Calculated properties

| formula | symmetry | system | theory | remark | result |
|---|---|---|---|---|---|
| Ti2AlC MAX phase | P63/mmc | Cd substituting for Ti, 1 in 16 | DFT-LDA | - | density of electronic states g(E) within roughly 0.4 eV on either side of the Fermi level 0.483 states/eV per atom |
| CeS$_{2}$ | Fm$\bar{3}$m | - | r²SCANh | - | calculated E$_{g}$ 1.58 eV |
| (100) NiMn$_{3}$ surface | I4/mmm | 3.5 Å film | PBEsol+SOC | doubtful | density of electronic states g(E) within roughly 0.2 eV on either side of the Fermi level 0.814 states/eV per atom |
| Ru3Co3Ni2Al4 | P2/m | (100) surface, 12.1 Å film | DFT (PBEsol) | - | ⟨d$_{NN}$⟩ 2.443 Å; separation of the film's two opposite outermost atomic planes 10.46 Å; minimum interatomic distance 2.361 Å |
| Nb2FePd | P4/mmm, tetragonal | (110) slab, 7.9 Å thin film | HISS | - | WF 4.04 eV |
| Fe$_{2}$LaSi | - | (11$\bar{2}$0)-cut slab, about 8 Å thick (on the ordered crystal's own axes), with Mn for the outermost Fe | PBEsol+DMFT | - | largest persistent d-electron local moment in the paramagnet 2.909 μ_B; maximum equal-time d-shell moment 3.214 μ_B |
| (11$\bar{2}$0) Cu$_{3}$NiCo surface | R3m | 3.7 Å film | AM05 | - | magnetization M 0.48 Bohr magnetons per atom |
| (11$\bar{2}$0) Zr$_{2}$O surface | P$\bar{3}$m1 | 4.9 Å film | r²SCAN+rVV10 | - | density of electronic states g(E) within roughly 0.2 eV on either side of the Fermi level 0.782 states/eV per atom |
| Al$_{3}$Fe$_{8}$Nb | P3m1 | neutral Al vacancy (next to 3 Al, 12 Fe and 1 Nb), 36-atom cell | PBEsol+DMFT | - | largest persistent d-electron local moment in the paramagnet 1.211 μ_B; maximum equal-time d-shell moment 2.112 μ_B |
| MnBa$_{2}$S$_{3}$ | Pnma | neutral Ba vacancy (10-fold site), 48-atom cell, from the pure elements | PET-OMat-S (machine-learned potential) | not the ground state | ΔE$_{f}$ 4.81 eV |
| VTi$_{3}$C$_{3}$N | Cm | - | r²SCAN+SOC | - | density of electronic states g(E) within roughly 0.4 eV on either side of the Fermi level 0.327 states/eV per atom |
| SnGeAs$_{4}$Te$_{8}$ | C2/m | - | PET-OMat-S (machine-learned potential) | doubtful: it includes the strain energy of another functional's geometry | ΔH$_{mix}$ relative to GeAs$_{2}$Te$_{4}$ (R$\bar{3}$m) and SnAs$_{2}$Te$_{4}$ (R$\bar{3}$m) 2.302 meV atom⁻¹ |
| B1 InP | - | W incorporated on the In sublattice, 1 in 16 | r²SCAN+rVV10 | - | density of electronic states g(E) within roughly 0.4 eV on either side of the Fermi level 0.342 states/eV per atom |
| Ti5Si3 | P63/mcm | Bi substituting for Ti (8-fold site), 1 in 30 | r²SCAN+SOC | - | density of electronic states g(E) within roughly 0.4 eV on either side of the Fermi level 0.687 states/eV per atom |
| (110) CuBe surface | Pm$\bar{3}$m | 3.8 Å film | r2SCAN meta-GGA | doubtful | density of electronic states g(E) within roughly 0.2 eV on either side of the Fermi level 0.421 states/eV per atom |
| As$_{2}$S$_{5}$ | C2/c | - | r²SCAN+D3(BJ) | - | lattice parameter a 14.23 Å; unit cell dimension b 8.630 Å; unit cell dimension c 6.196 Å; interaxial angle β in the conventional cell 112.0 ° |